Calculations on Al(CH₃CH(CH₃)O)Cl₂/γ-TiAl(110) (Al termination) with optB88-vdW//rev-vdW-DF2 (remark: the same calculation in rev-vdW-DF2 missed its lab check) yield an adsorption energy (negative if bound) of -2.67 eV and a formation energy (against Al(s), CH4(g), H2O(g), HCl(g) and H2(g)) of -3.69 eV. Calculations on the process e⁻ + Sb(CF₃)₃ → Sb(CF₃)₂⁻ + CF₃ (DEA, gas phase) with ωB97M-V//ωB97X-D3(BJ) (remark: not checked against measurements) yield a thermochemical threshold energy at 0 K of -0.11 eV. With HSE06 on r2SCAN+rVV10 geometries, we obtain for layered hexagonal (held flat) GaN with Y on 33.3% of the cation sites (clamped to the wurtzite phase's (0001) plane at -1% biaxial strain, one quasi-random Ga32Y16N48 cell) (remark: not checked against measurements) a highest filled level relative to the wurtzite film's (aligned at the anions) of 0.43 eV and a lowest empty level relative to the wurtzite film's (aligned at the anions) of 0.00 eV. With rev-vdW-DF2, we obtain for an adatom of Co on free-standing monolayer h-BN a most stable charge with Fermi level in mid gap of 0.00 e.